DFT results

1. Mo2GeSi3 in Amm2, (010) surface, 9.1 Å film: r2SCAN density of states within about 0.2 eV of the Fermi level 0.407 states/eV per atom